DFT results

| crystal | symmetry | functional | result |
|---|---|---|---|
| MgCrF₄ | C2/c, monoclinic | r2SCAN+U | spin splitting between the valence band edges 4.21 eV; opposite-spin CBM relative to the overall CBM 0.45 eV |
| CaRh₂Zn₂B | P4/mmm, tetragonal | r2SCAN | size of the B NMR quadrupolar coupling C_Q 1.68 MHz; highest-frequency B NQR line 0.841 MHz |